crystal; space group; system; method; result
Ga₆AuLa; P4/mmm, no. 123; pressure: 5 GPa; PBEsol; density of states within about 0.2 eV of the Fermi level 0.256 states/eV per atom
GaTi₄Ge; P4/mmm, no. 123; -; rSCAN; density of states within about 0.2 eV of the Fermi level 0.452 states/eV per atom
PbCoFeMo; F4̄3m, no. 216; -; r2SCAN+rVV10; "density of states within about 0.2 eV of the Fermi level 0.853 states/eV per atom; mean Fermi velocity 2.091 10⁵ m/s; spin polarisation near the Fermi level 69.70 %; largest spin moment on one atom 1.695 μB"
MgScTi; I4mm; -; LDA+SOC; "density of states within about 0.2 eV of the Fermi level 0.767 states/eV per atom; mean Fermi velocity 2.522 10⁵ m/s"
Au₃PdSc₂; P4mm, no. 99; -; HSE06; density of states within about 0.2 eV of the Fermi level 0.387 states/eV per atom
Ru₂YGeP; I4mm, no. 107; -; AM05; density of states within about 0.2 eV of the Fermi level 0.348 states/eV per atom
Ir2InGa; P4/mmm; -; r2SCAN+SOC; density of states within about 0.2 eV of the Fermi level 0.295 states/eV per atom
FeMgF₆; R3̄, no. 148; under biaxial strain of +2.4% in the (0001) plane; OFR2; "density of states within about 0.2 eV of the Fermi level 0.577 states/eV per atom; spin polarisation near the Fermi level 100 %; largest spin moment on one atom 3.288 μB"
PdZr₂Ge; P4/mmm, no. 123; -; rev-vdW-DF2; "density of states within about 0.2 eV of the Fermi level 0.883 states/eV per atom; mean Fermi velocity 3.435 10⁵ m/s"
Hf₄Mg₂CN; P3̄m1, no. 164; -; LDA; density of states within about 0.2 eV of the Fermi level 0.619 states/eV per atom
Ge2Si3C3; Pm; -; r2SCAN+SOC; density of states within about 0.2 eV of the Fermi level 0.162 states/eV per atom
CuZrY₄; P4/mmm, no. 123; constrained to the Sc₄ZrCu lattice; r2SCAN; "density of states within about 0.2 eV of the Fermi level 1.013 states/eV per atom; Drude plasma energy (mean over directions) 3.782 eV; Drude plasma energy (in the basal plane) 4.176 eV; Drude plasma energy (along c) 2.834 eV; resistivity times mean free path, ρλ (mean over directions) 12.66 10⁻¹⁶ Ω m²; resistivity times mean free path, ρλ (in the basal plane) 10.23 10⁻¹⁶ Ω m²"